| crystal | symmetry | functional | volume per atom [Å³/atom] |
|---|---|---|---|
| ScMo2Cr | P2/m | LDA | 15 |
| ordered Sn0.25Si0.75 | P3m1 | PET-OMat-S (machine-learned potential) | 24 |